Computed values

Formula; Theory; Remark; Energy change on moving the defect from bulk Al3Sc to the boundary (negative if energetically favourable) [eV]
diffusion of the Sc self-interstitial along the Σ3 (112)[1-10] symmetric tilt grain boundary in L12 Al3Sc; DFT-PBEsol; "not checked against measurements; the defect's lowest form includes an antisite, and might come apart"; -3.35